Crystal  Space group  Functional  Remark  Highest Γ-point phonon frequency [1/cm]
trigonal RuCrMo2N4  P3m1, trigonal  PBEsol  without LO-TO splitting  640
tetragonal AlCuAgTi  P4mm, tetragonal  PBEsol  without LO-TO splitting  309